Simulation summary

Formula	Symmetry	Case	Theory	Result
α-quartz silicon(IV) oxide	No. 154	phosphorus incorporated on the silicon sublattice (PSi)	r²SCAN, against HSE06's band edges	donor CTL below the CB minimum 1.70 eV; EA − EV 6.08 eV; deepest defect level measured from the nearest band edge 1.70 eV
molybdenum hemicarbide (Mo2C)	No. 162	In in dilute solid solution	r²SCAN	solution energy of In 2.30 eV; solution enthalpy ΔH_sol of In at the solid solubility limit 2.37 eV; change in supercell volume due to one In atom 5.0 Å3
HgDy4	No. 139	-	r²SCAN	incompressibility 49 GPa
Ca3Ni4VS8O32	No. 12	-	r²SCAN+U	formation energy -1.91 eV per atom